Computed values

crystal  space group  observed  functional  result
SiO2  R-3m  SiO2 (amorphous): density = 2.27 g/cm³ (300 K); SiO2 (α-quartz, P3121): cohesive energy = 6.41 eV per atom  r²SCAN  theoretical density 2.21 g/cm³; energy above the convex hull of competing phases 30 meV per atom; cohesive energy 6.44 eV per atom
AgIn26As26I  R3m, no. 160  -  HSEsol  theoretical density 5.70 g/cm³; energy above the convex hull of competing phases 26 meV per atom
FrPaO3  Pm-3m, no. 221  -  r²SCAN  theoretical density 9.41 g/cm³; energy above the convex hull of competing phases -122 meV per atom
YGeNbO6  P2_1/c, no. 14  -  r²SCAN  theoretical density 5.58 g/cm³; energy above the convex hull of competing phases 60 meV per atom; cohesive energy 6.35 eV per atom
CuSiO3  P63/m  -  r2SCAN+U+rVV10  theoretical density 3.53 g/cm³; energy above the convex hull of competing phases 61 meV per atom
TiSnMoO7  P2_1/c, no. 14  -  r2SCAN+rVV10  theoretical density 5.38 g/cm³; energy above the convex hull of competing phases 43 meV per atom; cohesive energy 5.83 eV per atom
BiCoO3  R-3  -  r2SCAN+U  theoretical density 7.10 g/cm³; energy above the convex hull of competing phases 92 meV per atom
BiAsSe3  C2/m, no. 12  -  r2SCAN+D4  theoretical density 6.35 g/cm³; energy above the convex hull of competing phases 43 meV per atom
Ta4Pt5Sn4Ge  I-4, no. 82  -  r²SCAN  theoretical density 12.66 g/cm³; energy above the convex hull of competing phases 36 meV per atom; cohesive energy 6.01 eV per atom
K4Te2S  P4_2/mcm, no. 132  -  r²SCAN  theoretical density 2.95 g/cm³; energy above the convex hull of competing phases 88 meV per atom; cohesive energy 2.61 eV per atom
A15 Zr3Sn  Pm-3n  -  r²SCAN  theoretical density 7.28 g/cm³; energy above the convex hull of competing phases 24 meV per atom; cohesive energy 5.48 eV per atom; electronic DOS g(E_F) 1.00 per eV per atom
Ni6GaGe  Fm-3m, no. 225  -  r²SCAN  theoretical density 9.29 g/cm³; energy above the convex hull of competing phases 1 meV per atom; cohesive energy 4.59 eV per atom; electronic DOS g(E_F) 0.63 per eV per atom